formula & case & functional & remark & log₁₀(r(oxidised Ru)/r(SiO2)), T = 150 °C & log₁₀(r(oxidised Ru)/r(SiO2)), T = 250 °C & log₁₀(r(oxidised Ru)/r(SiO2)), T = 350 °C \\
\hline
disordered RuO2 layer on Ru(0001), with 3.8 OH per nm² (a model of ruthenium's native oxide) versus amorphous SiO2 with 4.1 OH per nm² & initial uptake of bis(tert-butylimido)bis(dimethylamido)molybdenum with no inhibitor, precursor at 10 Pa & transition-state theory on rev-vdW-DF2//r2SCAN+rVV10 (no better than guessing on published processes) & this method missed its lab check on sticking probabilities; first steps on ideal surfaces, not a film's selectivity; one patch of a glass that a learned potential made; the slab has a lower form; this approach missed its lab check on selectivity; uptake on SiO2 may be too high; uptake on oxidised Ru may be too high & 0.0 & 0.0 & 0.0 \\